Computed values

crystal & space group & case & method & remark & result \\
\hline
BaAl$_{2}$S$_{2}$Se$_{2}$ & Cccm, No. 66 & P$_\text{S}$ defect, 1 out of 8 & DD-r²SCANH & - & theoretical ε(lowest unoccupied) − ε(highest occupied) 2.292 eV; net spin magnetisation per cell 1 μB; max. atomic spin moment m$_{s}$ 0.341 μB \\
PbC$_{2}$N$_{2}$S$_{2}$ & C2/c, No. 15 & neutral N$_\text{S}$ defect, 28-atom supercell & HSE06 & - & mean outward relaxation of the nearest neighbours around the defect 0.017 Å; largest host-atom relaxation distance 0.270 Å \\
La$_{3}$As$_{2}$S & Immm, No. 71 & - & r2SCAN & - & volume per atom 28.4 Å³/atom \\
double perovskite MgLa$_{2}$GeO$_{6}$ & - & Zr$_\text{La}$ defect, 1 out of 6 & r2SCAN & - & substitution energy E$_{sub}$ 3.54 eV \\
Cs$_{2}$ScAgF$_{6}$ & Fm$\bar{3}$m, No. 225 & - & PET-MAD-S 1.6 (machine-learned potential) & - & volume per atom 18.1 Å³/atom \\
Cs$_{2}$InCl$_{5}$ & I4mm, No. 107 & Ga$_\text{In}$ defect, 1 out of 4 & evGW0@r²SCAN & - & theoretical widest gap in the density of states around E$_{F}$ 6.707 eV; theoretical ε(lowest unoccupied) − ε(highest occupied) 6.707 eV \\
(001)-oriented Rh$_{8}$Co surface & I4/mmm, No. 139 & 5.6-Å-thick slab & HSE06 & not the ground state; doubtful: the run may have ended in a false, metastable or unconverged electronic or spin state & near-Fermi-level density of states (DOS, window half-width ≈ 0.2 eV) 0.541 states/eV per atom; spin polarisation of the electronic states near the Fermi level -44.27 %; max. atomic spin moment m$_{s}$ 2.541 μB \\
Ba3Ga2 & C2/c & - & HSE06 & doubtful: it includes the strain energy of another functional's geometry & E$_{f}$ -0.34 eV per atom \\
NbRu$_{3}$Ge$_{2}$ & P4/mmm, No. 123 & - & r²SCAN+D3(BJ)+SOC & - & near-Fermi-level density of states (DOS, window half-width ≈ 0.2 eV) 0.541 states/eV per atom \\
(001)-oriented MgZrSn surface & P4/nmm, No. 129 & 7.8-Å-thick slab & TM & doubtful: it includes the strain energy of another functional's geometry & surface energy γ 1.50 J/m² \\
RhTeCl & C2/m, No. 12 & sheet, 3L & rVV10 & - & hole eff. mass (directional harmonic avg.) 2.258 m_e \\
(010)-oriented ordered GaP$_{0.2}$As$_{0.4}$Sb$_{0.4}$ surface & Cm, No. 8 & 4.1-Å-thick slab & HISS & - & E$_{vac}$ − E$_{CBM}$ 3.55 eV \\